Computed values

ring-C6 adsorbed on Ru(0001), ring-C6: a ring of bare carbon atoms by rev-vdW-DF2 -> d(C_ads–Ru_surf), shortest 2.07 Å, d_C–C of the adsorbed species 1.45 Å